crystal  symmetry  theory  remark  result
PdTiSi  P63mc  DFT-r2SCAN  -  mean atomic volume 15 Å³/atom
SnLaAl  P63/mmc  DFT-PBEsol  without LO-TO splitting  highest optical phonon frequency at Γ 317 cm-1
Sn3AlPd2  Pn-3m  DFT-PBEsol  doubtful  electronic density of states near the Fermi level (within about 0.4 eV) 0.388 states/eV per atom; mixing energy relative to PdAl2 and PdSn2 in the Fm-3m structure 28.26 meV per atom
WMoC  P-3m1  DFT-PBEsol  -  stiffness matrix element C33 525.6 GPa; stiffness matrix element C44 148.6 GPa; orientationally averaged unscreened plasma frequency 5.833 eV; unscreened plasma energy in the basal plane 5.811 eV; ħω_p,c 5.879 eV; ⟨ρλ⟩ (orientational average) 8.966 10⁻¹⁶ Ω m²